| formula | space group | case | theory | calculated band gap [eV] |
|---|---|---|---|---|
| tetragonal SrPdAuSi₂ | I4̄m2, #119 | +2.4% uniaxial strain along [110], other dimensions held | HSE06 | 0.00 |